{"compound": "reaction Cu(dmap)2* → Cu(CH₃N(CH₃)CH₂C(CH₃)O)(dmap)* + H* on Al-terminated θ-CuAl₂(001) precovered with 5.5 C₂H₅ per nm²", "system": "1.83 nm² cell, dmap: 1-dimethylamino-2-propoxide", "method": "optB88-vdW//rev-vdW-DF2", "remark": "the same calculation in rev-vdW-DF2 missed its lab check on clean surfaces' barriers; the surface itself rearranges; the layer rearranges into a higher form than its reference, and a lower one may exist; an adsorbed state may be short-lived; it may split as it lands", "forward activation barrier from the adsorbed reactant [eV]": 2.17}
{"compound": "SiH₃Cl* → SiH₂Cl* + H* on the Si-terminated MnP-type RhSi(011) surface (b < a < c setting) with 12.6 Si nm⁻² preadsorbed", "system": "in-plane cell area 1.58 nm²", "method": "rev-vdW-DF2", "remark": "this method missed its lab check on clean surfaces' barriers; the search may have missed a lower arrangement of the layer", "forward activation barrier from the adsorbed reactant [eV]": 0.39, "reverse barrier referenced to the products adsorbed separately [eV]": 1.14, "apparent activation energy relative to the gas-phase reactant [eV]": 0.04}
{"compound": "reaction Al(CH3CH(CH2)CH3)3* → Al(CH3CH(CH2)CH3)2* + CH3CH(CH2)CH3* on Al-terminated RuAl(100) precovered with 1.9 Me-amd per nm²", "system": "1.61 nm² cell, Me-amd: N,N'-dimethylacetamidinate", "method": "r2SCAN+rVV10//rev-vdW-DF2", "remark": "the same calculation in rev-vdW-DF2 missed its lab check on clean surfaces' barriers; the barrier may be far too high, as the path may not begin at the reactant's lowest pose; the saddle has no imaginary mode on a rigid slab", "forward activation barrier from the adsorbed reactant [eV]": 0.80}
{"compound": "reaction Rh(CH2CHCHCH2)(Cp)* → Rh(cyclo[CCHCHCHCH])(CH2CHCHCH2)* + H* on Rh(111) precovered with 5.7 NH per nm²", "system": "in-plane cell area 1.57 nm²", "method": "r2SCAN+rVV10//rev-vdW-DF2", "remark": "the same calculation in rev-vdW-DF2 missed its lab check on clean surfaces' barriers; an adsorbate's ring lies on the surface, and has nearly left its metal; an adsorbed state may be short-lived; the slab's lower magnetic state isn't used", "forward activation barrier from the adsorbed reactant [eV]": 0.40}